{"compound": "orthorhombic Fe2CoPt2Cu3", "space_group": "Pmm2", "method": "DFT (PBE)", "remark": "doubtful: it includes the strain energy of another functional's geometry", "formation energy per atom [eV per atom]": -0.02}